When Pm₂Be₂GeO₇ (space group P4̄2₁m, #113) is calculated with r2SCAN shifted to the HSE06 gap (remark: 4f levels left out), the direct absorption onset at α = 1 μm⁻¹ is 6.35 eV, the calculated absorption edge offset above Eg is 0.07 eV, the direct absorption onset at α = 10 μm⁻¹ is 6.94 eV, the absorption coefficient at 589 nm from direct transitions is 0.00 per μm and the photovoltaic efficiency limit of a 0.5 μm film from direct optical transitions is 0.0 %.
When K₃Mg₂PaSe₆ (space group C2/m, #12) is calculated with r2SCAN+rVV10 shifted to the HSE06 gap, the direct absorption onset at α = 1 μm⁻¹ is 3.14 eV, the calculated absorption edge offset above Eg is 0.26 eV, the direct absorption onset at α = 10 μm⁻¹ is 3.29 eV, the absorption coefficient at 589 nm from direct transitions is 0.00 per μm and the photovoltaic efficiency limit of a 0.5 μm film from direct optical transitions is 3.2 %.
When inverse spinel Mg₂TiO₄ (space group Imma, #74) is calculated with r2SCAN shifted to the HSE06 gap, the direct absorption onset at α = 1 μm⁻¹ is 4.43 eV, the calculated absorption edge offset above Eg is 0.07 eV, the direct absorption onset at α = 10 μm⁻¹ is 5.28 eV, the absorption coefficient at 589 nm from direct transitions is 0.00 per μm and the photovoltaic efficiency limit of a 0.5 μm film from direct optical transitions is 0.0 %.
We ran r2SCAN shifted to the HSE06 gap on AlPaTiO₆ (space group P3̄1c, #163) and found that its direct absorption onset at α = 1 μm⁻¹ is 4.63 eV, its calculated absorption edge offset above Eg is 0.14 eV, its direct absorption onset at α = 10 μm⁻¹ is 4.97 eV, its absorption coefficient at 589 nm from direct transitions is 0.00 per μm and its photovoltaic efficiency limit of a 0.5 μm film from direct optical transitions is 0.0 %.
When Ba₄SrAu₂O₈ (space group I4/mmm, #139) is calculated with r2SCAN shifted to the HSE06 gap, the direct absorption onset at α = 1 μm⁻¹ is 3.73 eV, the calculated absorption edge offset above Eg is 0.94 eV, the direct absorption onset at α = 10 μm⁻¹ is 4.46 eV, the absorption coefficient at 589 nm from direct transitions is 0.00 per μm and the photovoltaic efficiency limit of a 0.5 μm film from direct optical transitions is 1.0 %.
When FrRb₂I₃ (space group P3̄m1, #164) is calculated with r2SCAN shifted to the HSE06 gap + spin-orbit coupling, the direct absorption onset at α = 1 μm⁻¹ is 4.45 eV, the calculated absorption edge offset above Eg is 0.03 eV, the direct absorption onset at α = 10 μm⁻¹ is 5.31 eV, the absorption coefficient at 589 nm from direct transitions is 0.00 per μm and the photovoltaic efficiency limit of a 0.5 μm film from direct optical transitions is 0.0 %.
We ran r2SCAN+rVV10 shifted to the HSE06 gap on C₁₅H₂₀Cl₂N₂Ru (space group P1̄, #2) and found that its direct absorption onset at α = 1 μm⁻¹ is 3.79 eV, its calculated absorption edge offset above Eg is 0.19 eV, its direct absorption onset at α = 10 μm⁻¹ is 4.79 eV, its absorption coefficient at 589 nm from direct transitions is 0.00 per μm and its photovoltaic efficiency limit of a 0.5 μm film from direct optical transitions is 0.5 %.
When Na₄Sc₃CrO₈ (space group R3̄m, #166) is calculated with r2SCAN+U shifted to the HSE06 gap, the direct absorption onset at α = 1 μm⁻¹ is 5.29 eV, the calculated absorption edge offset above Eg is 0.46 eV, the direct absorption onset at α = 10 μm⁻¹ is 6.12 eV, the absorption coefficient at 589 nm from direct transitions is 0.00 per μm and the photovoltaic efficiency limit of a 0.5 μm film from direct optical transitions is 0.0 %.
We ran r2SCAN shifted to the HSE06 gap on Na₃YSc₂S₆ (space group C2/m, #12) and found that its direct absorption onset at α = 1 μm⁻¹ is 3.73 eV, its calculated absorption edge offset above Eg is 0.82 eV, its direct absorption onset at α = 10 μm⁻¹ is 3.82 eV, its absorption coefficient at 589 nm from direct transitions is 0.00 per μm and its photovoltaic efficiency limit of a 0.5 μm film from direct optical transitions is 0.5 %.
We ran r2SCAN+rVV10 shifted to the HSE06 gap on KAuCl₂ (space group R3̄m, #166) and found that its direct absorption onset at α = 1 μm⁻¹ is 4.92 eV, its calculated absorption edge offset above Eg is 0.83 eV, its direct absorption onset at α = 10 μm⁻¹ is 6.15 eV, its absorption coefficient at 589 nm from direct transitions is 0.00 per μm and its photovoltaic efficiency limit of a 0.5 μm film from direct optical transitions is 0.0 %.
When Y2GeMoO8 (space group I-4) is calculated with r2SCAN shifted to the HSE06 gap, the direct absorption onset at α = 1 μm⁻¹ is 4.03 eV, the calculated absorption edge offset above Eg is 0.15 eV, the direct absorption onset at α = 10 μm⁻¹ is 4.10 eV, the absorption coefficient at 589 nm from direct transitions is 0.00 per μm and the photovoltaic efficiency limit of a 0.5 μm film from direct optical transitions is 0.0 %.
When Ba₆TeSe₅ (space group C2/m, #12) is calculated with r2SCAN+rVV10 shifted to the HSE06 gap, the direct absorption onset at α = 1 μm⁻¹ is 2.90 eV, the calculated absorption edge offset above Eg is 0.25 eV, the direct absorption onset at α = 10 μm⁻¹ is 3.20 eV, the absorption coefficient at 589 nm from direct transitions is 0.00 per μm and the photovoltaic efficiency limit of a 0.5 μm film from direct optical transitions is 5.2 %.
When CsCaCuBr4 (space group P21/m) is calculated with r2SCAN+rVV10 shifted to the HSE06 gap, the direct absorption onset at α = 1 μm⁻¹ is 4.46 eV, the calculated absorption edge offset above Eg is 0.34 eV, the direct absorption onset at α = 10 μm⁻¹ is 5.29 eV, the absorption coefficient at 589 nm from direct transitions is 0.00 per μm and the photovoltaic efficiency limit of a 0.5 μm film from direct optical transitions is 0.0 %.
We ran r2SCAN shifted to the HSE06 gap on AlOF (space group Pnma, #62) and found that its direct absorption onset at α = 1 μm⁻¹ is 8.18 eV, its calculated absorption edge offset above Eg is 0.73 eV, its direct absorption onset at α = 10 μm⁻¹ is 8.86 eV, its absorption coefficient at 589 nm from direct transitions is 0.00 per μm and its photovoltaic efficiency limit of a 0.5 μm film from direct optical transitions is 0.0 %.
When Na2Ca3HfO6 (space group C2/m) is calculated with r2SCAN shifted to the HSE06 gap, the direct absorption onset at α = 1 μm⁻¹ is 6.13 eV, the calculated absorption edge offset above Eg is 0.47 eV, the direct absorption onset at α = 10 μm⁻¹ is 6.26 eV, the absorption coefficient at 589 nm from direct transitions is 0.00 per μm and the photovoltaic efficiency limit of a 0.5 μm film from direct optical transitions is 0.0 %.
When Rb2BaZn2S4 (space group C2/m) is calculated with r2SCAN+rVV10 shifted to the HSE06 gap, the direct absorption onset at α = 1 μm⁻¹ is 3.33 eV, the calculated absorption edge offset above Eg is 0.28 eV, the direct absorption onset at α = 10 μm⁻¹ is 4.25 eV, the absorption coefficient at 589 nm from direct transitions is 0.00 per μm and the photovoltaic efficiency limit of a 0.5 μm film from direct optical transitions is 2.2 %.